First-principles data

Task: estimate the HISS result for the (10-10) surface plane of Ti3Cu4Ge2 (titanium copper germanide) in P-62m, No. 189 (film thickness 15.9 Å).
Answer: DOS near EF (about ±0.2 eV) 0.345 states/eV per atom

Task: estimate the r2SCAN result for the (100) surface plane of Mg3Hg2Se5 (magnesium mercury selenide) in I-4m2, No. 119 (film thickness 6.4 Å).
Answer: theoretical band-gap energy 1.4 eV

Task: estimate the LDA result for the (110) surface of TiMoN in I41md (7.4 Å film).
Answer: work function 3.8 eV

Task: estimate the PBEsol result for a neutral vacant S site (site 4 of 4) in HgS4Te4Zn7 in P3m1, No. 156 (48-atom supercell, elemental reference states).
Answer: ΔEf 3.5 eV